First-principles data

With r2SCAN + SOC, we obtain for AgBS2 in No. 15 a SOC-induced valence-band spin splitting of 0.00 meV, a spin-splitting parameter α of the valence band of 0.00 eV Å, a conduction band spin-splitting energy of 0.00 meV and a linear spin-splitting coefficient of the conduction band of 0.00 eV Å. Calculations on Fe11TiO16 in No. 58 with r2SCAN+U yield a saturation magnetization of 0.39 T. With r2SCAN+rVV10, we obtain for Ba2Rh3Bi5 in Ibam a DOS(E_F) (with SOC) of 0.44 per eV per atom. With r2SCAN meta-GGA, we obtain for Ba2Ir3AgSn4 in No. 115 a spectral extent of optical hyperbolicity of 0.00 eV and an interband ε_2 averaged over 800–2500 nm of 37. With r2SCAN meta-GGA, we obtain for wolframite-type zinc tungstate a V_zz(Zn) of 1.88 ×10²¹ V/m², an asymmetry parameter of the electric field gradient at Zn of 0.13, a magnitude of the Zn quadrupole coupling constant of 5.56 MHz, a highest ν_NQR(Zn) of 1.66 MHz, a V_zz(W) of 20.1 ×10²¹ V/m² and an asymmetry parameter of the electric field gradient at W of 0.53. With r2SCAN meta-GGA, we obtain for CaTiPd6 in No. 123 a reflectivity at 450 nm of 54 %, a reflectivity at 550 nm of 57 %, a reflectivity at 633 nm of 66 % and a reflectivity at 650 nm of 66 %. With HSE06 hybrid DFT, we obtain for NaGeP in No. 160 a theoretical VBM–CBM gap of 1.15 eV. Calculations on NiPdF5 in No. 2 with r2SCAN+U yield a hole effective mass along [11−1] of 0.28 m0 and a hole effective mass along [1−10] of 31 m0. Calculations on hexagonal lithium peroxide in No. 194 with r2SCAN meta-GGA yield a V_zz(O) of 30.7 ×10²¹ V/m², an asymmetry parameter of the electric field gradient at O of 0.00, a magnitude of the O quadrupole coupling constant of 19.0 MHz and a highest ν_NQR(O) of 5.70 MHz. Calculations on SrCu2GeP in No. 107 with r2SCAN meta-GGA yield a G of 58.0 GPa, a modulus of elasticity of 142 GPa, a Poisson's ratio (μ) of 0.23, a density of 6.06 g/cm^3, a bulk modulus (K) of 86.2 GPa and an A^U of 0.20. With r2SCAN meta-GGA, we obtain for CaHf(PO4)2 in C2/m a magnitude of the Hf quadrupole coupling constant of 1700 MHz, a highest ν_NQR(Hf) of 358 MHz, a V_zz(P) of -3.38 ×10²¹ V/m² and an asymmetry parameter of the electric field gradient at P of 0.02. Calculations on Li2PbGeCl6 in No. 146 with r2SCAN+rVV10 yield an electron band mass of 1.40 m0. With r2SCAN meta-GGA, we obtain for Ca2MgTeO6 in P21/c a second-order elastic constant C44 of 104 GPa, a second-order elastic constant C55 of 87.8 GPa, a second-order elastic constant C66 of 71.0 GPa, a second-order elastic constant C15 of 3.2 GPa, a second-order elastic constant C25 of -2.9 GPa and a second-order elastic constant C35 of 4.1 GPa. Calculations on Ni2PtB in No. 63 with r2SCAN meta-GGA yield a theoretical E_g^SOC of 0.00 eV. With r2SCAN+rVV10, we obtain for Sr6Bi2AsS in No. 14 a Bi 6s orbital occupancy per atom of 1.8, a barycentre of the filled part of the Bi 6s band referenced to the Fermi energy of -10.80 eV, a Bi 6p orbital occupancy per atom of 4.9, a barycentre of the filled part of the Bi 6p band referenced to the Fermi energy of -2.22 eV, an As 4s orbital occupancy per atom of 1.8 and a barycentre of the filled part of the As 4s band referenced to the Fermi energy of -10.36 eV. With r2SCAN+rVV10, we obtain for SrLa4As5 in No. 71 a distance between the nearest lanthanum and arsenic atoms of 3.02 Å and a distance between the nearest strontium and arsenic atoms of 3.09 Å.